zinc-blende GeSi, Br_Ge, in the growth that favours it most, with chemical potentials relative to the elements of -1.15 eV for Br and 0 eV for Ge by r2SCAN with HSE06 band edges (remark: not converged with the cell's size; not checked against measurements) → formation energy (charge -1, Fermi level at VBM) 5.80 eV, formation energy (charge -2, Fermi level at VBM) 7.01 eV
2H-WS2 (P63/mmc, no. 194), K_W, with the pure elements as reservoirs by hybrid DFT (HSE06) (remark: not converged with the cell's size; a lower state may be missing; a hybrid suits this metal reservoir poorly; not checked against measurements) → formation energy (charge -2, Fermi level at VBM) 8.93 eV
GaAs, Y_Ga, in the growth that favours it most, with chemical potentials relative to the elements of -3.64 eV for Y and -0.9 eV for Ga by r2SCAN with HSE06 band edges (remark: the defect may not keep this charge in a larger cell; not checked against measurements) → formation energy (charge +1, Fermi level at VBM) 2.52 eV
rutile TiO2 (P42/mnm), interstitial Ru, in the growth that favours it most, with chemical potentials relative to the elements of 0 eV for Ru by r2SCAN with HSE06 band edges + a polaron self-interaction correction (remark: a lower state may be missing; not checked against measurements) → formation energy (charge +1, Fermi level at VBM) 0.31 eV
AlAs, K_i, in the growth that favours it most, with chemical potentials relative to the elements of -0.69 eV for K by r2SCAN with HSE06 band edges + a hydrogenic model with r2SCAN's band mass (remark: a lower state may be missing; not checked against measurements) → formation energy (charge 0, Fermi level at VBM) 4.39 eV
HfZrO4 (Cmmm, no. 65), As_O, on the 4g site with 1 Hf + 2 Zr neighbours at a mean 2.10 Å, in the growth that favours it most, with chemical potentials relative to the elements of 0 eV for As and -4.18 eV for O by r2SCAN with HSE06 band edges (remark: the host itself is unstable; the chemical potentials are unsure; not checked against measurements) → formation energy (charge +4, Fermi level at VBM) -7.13 eV, formation energy (charge +3, Fermi level at VBM) -4.75 eV, formation energy (charge +2, Fermi level at VBM) -0.88 eV, formation energy (charge +1, Fermi level at VBM) 1.78 eV, formation energy (charge 0, Fermi level at VBM) 4.91 eV, formation energy (charge -1, Fermi level at VBM) 7.71 eV
ferroelectric LiNbO3, Si_i, in the growth that favours it most, with chemical potentials relative to the elements of -1.95 eV for Si by r2SCAN with HSE06 band edges (remark: a lower state may be missing; not checked against measurements) → formation energy (charge +2, Fermi level at VBM) -4.81 eV
polar orthorhombic HfO2 (Pca21, no. 29), P_O, on the 4a site with 3 Hf + 1 O neighbours at a mean 2.21 Å, with the pure elements as reservoirs by hybrid DFT (HSE06) (remark: an unsure finite-size correction; not checked against measurements) → formation energy (charge +7, Fermi level at VBM) -10.74 eV
InSb, Y_In, in the growth that favours it most, with chemical potentials relative to the elements of -2.82 eV for Y and -0.41 eV for In by r2SCAN+rVV10 with HSE06 band edges (remark: an unsure finite-size correction; not checked against measurements) → formation energy (charge 0, Fermi level at VBM) 1.74 eV, E_form (EF at midgap) 1.74 eV
GaAl7N8 (Cm), Ta on Ga's site, an ordered alloy, in the growth that favours it most, with chemical potentials relative to the elements of -1.4 eV for Ta and 0 eV for Ga by r2SCAN with HSE06 band edges (remark: an unsure finite-size correction; not checked against measurements) → formation energy (charge -3, Fermi level at VBM) 20.61 eV
2H-MoS2 (P63/mmc, no. 194), As_S, in the growth that favours it most, with chemical potentials relative to the elements of -0.19 eV for As and -1.23 eV for S by r2SCAN+rVV10 with HSE06 band edges (remark: not checked against measurements) → formation energy (charge -1, Fermi level at VBM) 1.09 eV, E_form (EF at midgap) 0.35 eV
InAl7N8 (Cm), Ga on Al's site, an ordered alloy, on the 2a site with 4 N neighbours at a mean 1.91 Å, with chemical potentials relative to the elements of -1.1 eV for Ga and -3.06 eV for Al by r2SCAN with HSE06 band edges (remark: not checked against measurements) → formation energy (charge 0, Fermi level at VBM) -0.05 eV, E_form (EF at midgap) -0.05 eV